Simulation summary

Mn6SiGeC2 (space group I-42m), +1% biaxial strain in the (001) plane
functional: r2SCAN+rVV10
net magnetization: 1.5 μ_B/atom

Co₄Cu₅ (space group I4/mmm, #139)
functional: DFT (r2SCAN)
net magnetization: 0.8 μ_B/atom